Calculated properties

crystal, system, functional, remark, result
an adlayer of atomic Cl on Al/Ni-terminated NiAl(110), 0.94 nm² cell, rev-vdW-DF2, not checked against measurements; lies above a mixture of thinner and denser layers in rev-vdW-DF2, mean energy of formation per adsorbate from Cl2(g) at 3.2 per nm² -1.94 eV; mean energy of formation per adsorbate from Cl2(g) at 4.3 per nm² -1.96 eV; mean energy of formation per adsorbate from Cl2(g) at 5.3 per nm² -1.98 eV; mean energy of formation per adsorbate from Cl2(g) at 7.5 per nm² -2.00 eV
an adlayer of CH3C on Ni(111), 0.85 nm² cell, RPBE//rev-vdW-DF2, not checked against measurements, "average formation energy per adsorbate at a coverage of 9.4 nm⁻², relative to gas-phase CH4 and H2 2.52 eV; average formation energy per adsorbate at a coverage of 10.6 nm⁻², relative to gas-phase CH4 and H2 2.88 eV"
an adlayer of EtCp on Al-terminated RuAl(100), 1.61 nm² cell, optB88-vdW//rev-vdW-DF2, not checked against measurements, "average formation energy per adsorbate at a coverage of 0.6 nm⁻², relative to gas-phase CH4 and H2 5.67 eV; average formation energy per adsorbate at a coverage of 1.2 nm⁻², relative to gas-phase CH4 and H2 5.63 eV; average formation energy per adsorbate at a coverage of 1.9 nm⁻², relative to gas-phase CH4 and H2 5.59 eV; average formation energy per adsorbate at a coverage of 2.5 nm⁻², relative to gas-phase CH4 and H2 5.56 eV; average formation energy per adsorbate at a coverage of 3.1 nm⁻², relative to gas-phase CH4 and H2 5.78 eV; average formation energy per adsorbate at a coverage of 4.3 nm⁻², relative to gas-phase CH4 and H2 6.25 eV"
(CH3)3CN adlayer on the Si-terminated TaSi2(10-12) surface, cell cross-section 2.04 nm^2, optB88-vdW//rev-vdW-DF2, "not checked against measurements; the surface itself rearranges; a forced packing, past saturation", "integral formation energy per adsorbate at 4.4 nm⁻² coverage, vs. CH4(g), NH3(g) and H2(g) 2.50 eV"
I-covered Ir(111) surface (atomic I adlayer), cell cross-section 1.03 nm^2, r2SCAN+rVV10//rev-vdW-DF2, -, mean energy of formation per adsorbate from I2(g) at 1.0 per nm² -2.31 eV; mean energy of formation per adsorbate from I2(g) at 1.9 per nm² -2.26 eV; mean energy of formation per adsorbate from I2(g) at 2.9 per nm² -2.22 eV; mean energy of formation per adsorbate from I2(g) at 3.9 per nm² -2.18 eV; mean energy of formation per adsorbate from I2(g) at 4.8 per nm² -2.08 eV; mean energy of formation per adsorbate from I2(g) at 5.8 per nm² -1.97 eV
adlayer of N(CH3)2 on Al-terminated γ-TiAl(110), cell cross-section 1.37 nm^2, optB88-vdW//rev-vdW-DF2, not checked against measurements; the surface itself rearranges, "integral formation energy per adsorbate at 6.6 nm⁻² coverage, vs. CH4(g), NH3(g) and H2(g) 1.63 eV"
"CHC(ads) layer on HfSi(210) (Si-term., b < c < a)", cell cross-section 1.07 nm^2, optB88-vdW//rev-vdW-DF2, "not checked against measurements; at best metastable in rev-vdW-DF2; a forced packing, past saturation", "average formation energy per adsorbate at a coverage of 9.4 nm⁻², relative to gas-phase CH4 and H2 3.70 eV"
CH3C adsorbate layer on the mixed Mo–Si termination of tetragonal MoSi2(110), cell cross-section 1.25 nm^2, rev-vdW-DF2, not checked against measurements; the surface itself rearranges, "average formation energy per adsorbate at a coverage of 8.8 nm⁻², relative to gas-phase CH4 and H2 2.08 eV; average formation energy per adsorbate at a coverage of 9.6 nm⁻², relative to gas-phase CH4 and H2 2.22 eV; average formation energy per adsorbate at a coverage of 10.4 nm⁻², relative to gas-phase CH4 and H2 2.35 eV"